SrGa12O19 (strontium hexagallate) in P63mc, (10-10) surface by r2SCAN -> IP 5.13 eV
YBi2O4I in P4/mmm by BSE on r²SCAN -> O K-edge linear dichroism 1.00 Mb, E_CBM − E_peak for the first O K-edge XANES peak (BSE) -0.9 eV
NaFe2Mo2O8(OH)·H2O in Cm by HSE06 -> computed bandgap energy 2.19 eV
Zn2NiSeO6 in C2/c by r²SCAN+U -> formation energy per atom -1.24 eV atom⁻¹
Sc2CSb in P63/mmc by r2SCAN -> crystallographic density Dx 5.16 g/cc, energy relative to competing phases 4 meV/atom, energy of cohesion 5.42 eV atom⁻¹, electronic DOS g(EF) 0.27 per eV per atom
hexagonal lithium borohydride in P63mc by HSE06 -> computed minimum direct energy gap 8.49 eV
NbRhSb in Pnma by r2SCAN -> total magnetic moment per atom 0.00 μB per atom
ordered Sr0.75Ca0.25Si2 in R32 by r2SCAN -> average volume per atom 22.9 Å3/atom